Calculations on a neutral V_Al center in Co6Al5Ge (#65) (2b lattice site, (x, y, z) = (0.5, 0, 0), Al-rich chemical potential limit) with r2SCAN (remark: ends as Co on Al's site beside a vacancy of Co) yield a unrelaxed formation energy of 3.27 eV and a change of net moment of 1.7 μB.
Calculations on a neutral V_Mg center in MgZnS2 (#115) (Mg-rich growth conditions) with r2SCAN yield a change of net moment of 0.0 μB.
Calculations on a N_Se center in LaSeF (#194) with HSE06 yield a transition level above valence band (+3/+1) of 0.62 eV, a transition level below conduction band (+3/+1) of 2.01 eV, a transition level above valence band (+1/-1) of 1.42 eV and a transition level below conduction band (+1/-1) of 1.21 eV.
With HSE06, we obtain for Cu2HfTe3(20-1) (#12) (terminated by Te over Te and Hf, from the bulk band edges) an ionization potential of 4.8 eV.